DFT results

Q: What does DFT (PBEsol) give for Ga2 Mg4 N1 [I41/amd]?
A: The N(E) within ~0.4 eV of EF is 0.161 states/eV per atom, the GH is 56.56 GPa, the Hill-averaged Young's modulus is 133.6 GPa, the second-order elastic constant C11 is 143.2 GPa, the second-order elastic constant C12 is 36.71 GPa and the second-order elastic constant C13 is 38.16 GPa.

Q: What does hybrid DFT (HSE06) give for Ta substituting for Nb in NbIr2Rh [P4/mmm] (12.5% Ta)?
A: The N(E) within ~0.4 eV of EF is 0.292 states/eV per atom.

Q: What does DFT (PBEsol) give for a neutral vacancy on the Pt sublattice (V_Pt) (site 1 of 3) in Ga3 Pt4 Sb1 Sr2 [P-4m2] (30-atom cell)?
A: The N(E) within ~0.4 eV of EF is 0.404 states/eV per atom.

Task: estimate the DFT (PBEsol) result for B1 Co1 Ni2 [P1].
Answer: N(E) within ~0.4 eV of EF 1.060 states/eV per atom, spin polarization around the Fermi energy -32.26 % and highest spin moment of any atom 1.267 μ_B

Q: What does hybrid DFT (HSE06) give for I substituting for Te in MoCu3Te4 [P-43m] (1 in 16)?
A: The N(E) within ~0.4 eV of EF is 0.524 states/eV per atom.

In experiments on Mn1 N1 (θ, tetragonally distorted rocksalt, I4/mmm), the ordered moment is 3.3 μB (for Mn, 298 K, neutron powder diffraction).
Task: estimate the DFT (PBEsol) result for Mn1 N1 [I4/mmm].
Answer: N(E) within ~0.4 eV of EF 0.543 states/eV per atom and highest spin moment of any atom 2.770 μ_B

Q: What does r2SCAN+rVV10 give for MnAu12Ag3 [P4/mmm] (remark: doubtful)?
A: The N(E) within ~0.4 eV of EF is 0.317 states/eV per atom.

Q: What does DFT (r2SCAN) give for Mn substituting for Fe in Fe4PtPd [F-43m] (1 in 16)?
A: The N(E) within ~0.4 eV of EF is 0.493 states/eV per atom, the spin polarization around the Fermi energy is -47.07 %, the total spin magnetic moment of the cell is 48.69 μ_B and the highest spin moment of any atom is 3.599 μ_B.

Task: estimate the GAM result for Al2 Cu2 Ir1 Ni1 Ti2 [P-4m2].
Answer: N(E) within ~0.4 eV of EF 0.579 states/eV per atom

Q: What does hybrid DFT (HSE06) give for Hf substituting for V in A15 V3Pt [Pm-3n] (16.7% Hf)?
A: The N(E) within ~0.4 eV of EF is 0.708 states/eV per atom.

Task: estimate the DFT (r2SCAN) result for O substituting for B in AlB2 [P6/mmm] (1 in 36).
Answer: N(E) within ~0.4 eV of EF 0.106 states/eV per atom

Q: What does TM give for Al3 As8 B4 In1 [Cm]?
A: The N(E) within ~0.4 eV of EF is 0.091 states/eV per atom.

Q: What does HSE12 give for a neutral vacancy on the Ca sublattice (V_Ca) in Ca1 Co4 La1 [F-43m] (24-atom cell) (remark: doubtful: the run may have ended in a false, metastable or unconverged electronic or spin state)?
A: The N(E) within ~0.4 eV of EF is 0.334 states/eV per atom, the spin polarization around the Fermi energy is -3.30 %, the total spin magnetic moment of the cell is 23.33 μ_B and the highest spin moment of any atom is 2.211 μ_B.

Q: What does DFT (PBEsol) give for Fe substituting for Pd (site 2 of 2) in D022 VPd3 [I4/mmm] (1 in 24) (remark: doubtful)?
A: The N(E) within ~0.4 eV of EF is 0.893 states/eV per atom, the spin polarization around the Fermi energy is 28.67 %, the total spin magnetic moment of the cell is 1.59 μ_B and the highest spin moment of any atom is 2.621 μ_B.

Q: What does DFT (r2SCAN) give for a neutral vacancy on the Ir sublattice (V_Ir) (8-fold site) in Ag1 Ir3 Sc4 [P4/mmm] (32-atom cell)?
A: The N(E) within ~0.4 eV of EF is 0.527 states/eV per atom.

Q: What does HSEsol give for a neutral vacancy on the Pd sublattice (V_Pd) (site 1 of 5) in Pd14 Sn1 Zr1 [P4/mmm] (32-atom cell)?
A: The N(E) within ~0.4 eV of EF is 0.670 states/eV per atom.

Q: What does hybrid DFT (HSE06) give for a neutral La antisite on the Mg site (La_Mg) in Ge2 La2 Mg1 [P4/mbm] (30-atom cell)?
A: The N(E) within ~0.4 eV of EF is 0.353 states/eV per atom.

Task: estimate the GAM result for a neutral Ag antisite on the Ga site (Ag_Ga) (5-fold site) in Ag1 Ga3 Sr2 Zn4 [P-4m2] (30-atom cell).
Answer: N(E) within ~0.4 eV of EF 0.430 states/eV per atom

Q: What does mTASK give for a neutral Pt vacancy in Zr3Ti2Pt3 [P63/mcm] (32-atom cell)?
A: The N(E) within ~0.4 eV of EF is 0.805 states/eV per atom.

Q: What does DFT (PBEsol) give for Co4 Ga3 Mn1 [R-3m]?
A: The N(E) within ~0.4 eV of EF is 0.625 states/eV per atom and the highest spin moment of any atom is 2.912 μ_B.

Q: What does DFT (r2SCAN) give for Li substituting for Sb in famatinite Cu3SbS4 [I-42m] (1 in 4)?
A: The N(E) within ~0.4 eV of EF is 0.484 states/eV per atom.

Task: estimate the DFT (PBEsol) result for a neutral W vacancy (next to 8 Ti and 6 W) in TiW [Pmmn] (32-atom cell).
Answer: N(E) within ~0.4 eV of EF 1.337 states/eV per atom

Q: What does OFR2 give for Ag1 Mn1 Pt2 [P2/m]?
A: The N(E) within ~0.4 eV of EF is 0.578 states/eV per atom and the highest spin moment of any atom is 3.764 μ_B.

Task: estimate the hybrid DFT (HSE06) result for Au substituting for Rh in BaRh3B2 [P6/mmm] (1 in 18).
Answer: N(E) within ~0.4 eV of EF 0.239 states/eV per atom

Task: estimate the DFT (r2SCAN) result for Bi1 In1 Ni2 O6 [R3].
Answer: N(E) within ~0.4 eV of EF 0.395 states/eV per atom

Q: What does vdW-DF2 give for a neutral W vacancy (next to 9 Al and 3 Cu) in W2AgCuAl8 [P312] (36-atom cell)?
A: The N(E) within ~0.4 eV of EF is 0.478 states/eV per atom.

Q: What does r2SCAN+SOC give for a neutral Zr vacancy in Hf2Zr2N3 [P-1] (28-atom cell)?
A: The N(E) within ~0.4 eV of EF is 0.332 states/eV per atom.

Task: estimate the BEEF-vdW result for Cu1 Ni2 Pd2 [Cmcm].
Answer: N(E) within ~0.4 eV of EF 1.312 states/eV per atom, spin polarization around the Fermi energy -58.51 % and highest spin moment of any atom 0.793 μ_B

Task: estimate the DFT (r2SCAN) result for C1 Si5 [Cmc21].
Answer: N(E) within ~0.4 eV of EF 0.065 states/eV per atom

Task: estimate the DFT (r2SCAN) result for Ta6MnAl6 [R-3m] (remark: not the ground state).
Answer: N(E) within ~0.4 eV of EF 0.535 states/eV per atom, spin polarization around the Fermi energy -20.97 % and highest spin moment of any atom 3.092 μ_B

Q: What does r2SCAN+SOC give for Nb2VSi2 [P4/mbm]?
A: The N(E) within ~0.4 eV of EF is 0.613 states/eV per atom.

Q: What does DFT (PBEsol) give for a neutral Al antisite on the Ge site (Al_Ge) in Al1 Co2 Ge1 [Fm-3m] (32-atom cell)?
A: The N(E) within ~0.4 eV of EF is 0.505 states/eV per atom, the spin polarization around the Fermi energy is 20.18 %, the total spin magnetic moment of the cell is 8.508 μ_B and the highest spin moment of any atom is 0.577 μ_B.